r2SCAN gives a Ga atom (bonded to 5 O; 3.58 Å from the defect) at an O vacancy holding one H (charge +1; as H on metal; the missing O was bonded to 1 In and 2 Ga; nearest metals Ga at 1.8 Å, Ga at 2.2 Å, In at 2.5 Å, Ga at 2.8 Å and In at 3.6 Å) in In-Ga-O in the amorphous phase (In:Ga at. ratio 1:1) (remark: such values missed their lab check; a learned potential made the glass) a nuclear quadrupole coupling constant C_Q of ⁷¹Ga of 13.9 MHz and a quadrupolar asymmetry parameter ηQ of 0.80.